First-principles data

Formula  Space group  Functional  Result
orthorhombic CsF2NpS  Cmcm  DFT (r2SCAN)  site moments (Np) 3.26 μB; site moments (S) -0.05 μB
Sr2Pt3AlSi4  P-4m2  DFT (r2SCAN)  states at the Fermi level 0.35 per eV per atom
monoclinic Ac2Cs2HfS6  C2/m  r²SCAN+rVV10  electrons per atom (filled shells, S 3p) 4.8; band centre from the valence band top (filled shells, S 3p) -1.23 eV
trigonal AlCu6Y2  P-3m1  DFT (r2SCAN)  reflectance (450 nm) 53 %; reflectance (550 nm) 68 %; reflectance (633 nm) 74 %; reflectance (650 nm) 75 %
half-Heusler CoHfSb  -  DFT (r2SCAN)  r2SCAN gap without the coupling 1.30 eV
orthorhombic GePt8Sr2  Amm2  DFT (r2SCAN)  plasma frequency 3.46 eV; rms Fermi velocity 4.26 ×10⁵ m/s; resistivity times mean free path 18.9 ×10⁻¹⁶ Ω m²; lowest plasma frequency 3.08 eV; highest plasma frequency 4.01 eV; resistivity times mean free path along best axis 15.0 ×10⁻¹⁶ Ω m²
ScZrN2  R-3m  DFT (r2SCAN)  unscreened plasma energy of free electrons 6.55 eV; least unscreened plasma energy over polarisations 6.32 eV; lowest plasmon 2.38 eV; width of clear window above plasmon 0.38 eV; plasmonic quality −ε1/ε2 at 633 nm 4.1; sunlight absorbed by an opaque piece 30 %
Ta2Pd9Ga  P4/mmm  DFT (r2SCAN)  nearest neighbours (Ta–Pd) 2.70 Å; nearest neighbours (Pd–Pd) 2.75 Å; nearest neighbours (Pd–Ga) 2.77 Å
trigonal STeTi  P3m1  r²SCAN+rVV10  formation energy -1.19 eV/atom
tetragonal Hf2Pd9Zr  P4/mmm  DFT (r2SCAN)  calculated band gap 0.00 eV
triclinic BaBi6O20P4  P-1  r²SCAN shifted to the HSE06 gap  refractive index at long wavelengths 2.01; electronic permittivity 4.04; refractive index at 589 nm 2.05; birefringence at long wavelengths 0.049; birefringence at 589 nm 0.054; Abbe number 32
CsNaWBr6  P-31c  r²SCAN+U+rVV10  other spins edge below the valence band top 0.62 eV; other spins edge above the conduction band bottom 1.08 eV
orthorhombic Ag4AuSn  Amm2  DFT (r2SCAN)  mean interband ε2 from 800 to 2500 nm 57
orthorhombic Al3MnRh4  Pmmm  DFT (r2SCAN)  colour CIELAB (L*) 76; colour CIELAB (a*) 0.00; colour CIELAB (b*) 3; colour CIELAB (C*) 3
monoclinic Cs2FeGaS4  C2  r²SCAN+rVV10  distance to the next valence band of its spin 0.01 eV
orthorhombic AgCl5Na4  Immm  r²SCAN shifted to the HSE06 gap  onset of direct absorption at 1 per μm 5.45 eV; calculated onset above band gap 1.20 eV; onset of direct absorption at 10 per μm 6.05 eV; direct absorption at 589 nm 0.00 per μm; efficiency of an ideal solar cell 0.5 μm thick by direct absorption 0.0 %